Computed values

Within rev-vdW-DF2, solid-state Fe₃(CO)₉Te₂ (molecular solid, P1̄, 2 f.u. per primitive cell) is found to have a mean Fe-C bond length of 1.768 Å, a mean Fe-Te bond length of 2.540 Å, a mean bridged Fe-Fe distance of 2.733 Å, a shortest intermolecular Te-O contact of 3.33 Å, a shortest intermolecular O-C contact of 3.16 Å and a shortest intermolecular Te-Te contact of 3.91 Å.